Task: estimate the r2SCAN+rVV10 result for BaTiO$_3$ perovskite (stress-free, space group R3m) (remark: not checked against measurements).
Answer: shortest pseudocubic lattice constant 4.005 Å, middle pseudocubic lattice constant 4.005 Å, longest pseudocubic lattice constant 4.007 Å, volume per formula unit 64.27 Å³ and largest displacement from an ideal site 0.19 Å